First-principles data

crystal; space group; theory; E_form [eV/atom]
VFe2Ga; Fm-3m; GGA-PBEsol; -0.38
tetragonal BeZnS2; P-4m2, no. 115; GGA-PBEsol; -0.93
tetragonal Nb3CN2; I4/mmm, no. 139; r²SCAN; -0.99
tetragonal VZrCSi; P4/mmm, no. 123; GGA-PBEsol; -0.18